Calculated properties

Sc2HfTe4 (Cmmm), +2% biaxial strain in the (001) plane
functional: hybrid DFT (HSE06)
remark: without LO-TO splitting
top optical phonon: 218 cm-1

CsCaInBr₂Cl₄ (C2)
functional: PET-OMat-S (machine-learned potential)
volume: 38.1 Å³/atom